First-principles data

In experiments on SnO2 (P42/mnm), the electron affinity is 4.3 eV. When rutile tin dioxide(101) (film 8.0 angstroms in thickness) is calculated with TASK, the CBM depth below vacuum is 5.39 eV. When orthorhombic YCo2In(001) (Pmma, orthorhombic) (film 21.2 angstroms in thickness) is calculated with DFT (PBEsol), the work function is 3.99 eV. We ran HSE06 hybrid DFT on a neutral Po-on-Mg antisite in MgIn2Po4 (I-4) (35-atom cell) (remark: doubtful: the run may have ended in a false, metastable or unconverged electronic or spin state) and found that its calculated max. energy gap near EF is 0.859 eV. When tetragonal Ag9Zn2Ga (P4/mmm, tetragonal) is calculated with BEEF-vdW, the density of states N(E) averaged over approximately EF ± 0.4 eV is 0.298 states/eV per atom.